Formula	Symmetry	Theory	Total oscillator strength of the lowest bright exciton [per nm³]	Singlet–triplet energy gap ΔE_ST [meV]	BSE binding energy of the lowest singlet exciton [eV]	Energy of the first bright exciton relative to the lowest singlet exciton [meV]
Cs2PbCl6	Fm-3m	the Bethe-Salpeter equation (on r²SCAN's bands)	0.62	203.1	1.014	416